Calculated properties

Task: estimate the r2SCAN meta-GGA result for CaMgCo2O6 [C2/c].
Answer: mean atomic volume 12.0 Å³ per atom